crystal & space group & theory & ρ [g cm⁻³] & average nearest-neighbor distance [Å] & cell parameter a [Å] & unit cell dimension b [Å] & cell length c [Å] & average Se-site bond length (3 nearest neighbors) [Å] \\
\hline
SnHfSe4 & Cmmm & PBEsol & 6.460 & 2.635 & 8.878 & 9.051 & 3.922 & 2.664 \\